{"compound": "WPtRhCo", "space_group": "Ama2, #40", "system": "1/1 superlattice", "method": "GGA-PBEsol", "magnetic moment [μB/atom]": 0.10}
{"compound": "MoIrCo₂", "space_group": "Amm2, #38", "method": "r²SCAN", "magnetic moment [μB/atom]": 0.48}
{"compound": "Mn2Ir5Rh5", "space_group": "Pmmm", "system": "1 + 1 superlattice", "method": "GGA-PBEsol", "magnetic moment [μB/atom]": 0.31}
{"compound": "Nb₄Ru₂Co₃Pt₃", "space_group": "R3̄m, #166", "system": "2/2 superlattice", "method": "GGA-PBEsol", "magnetic moment [μB/atom]": 0.09}